Simulation summary

| Compound | Symmetry | System | Method | Typical spacing from one aluminum atom to the closest other aluminum atom [Å] | Typical nearest-neighbor distance from Al to Ti [Å] | Typical spacing from one titanium atom to the closest other titanium atom [Å] |
|---|---|---|---|---|---|---|
| TiAl | P4/mmm | randomly placed Al vacancies, concentration 12% on the aluminum sublattice, 5.9 per 100 sites overall | DFT-PBEsol | 2.78 | 2.77 | 2.78 |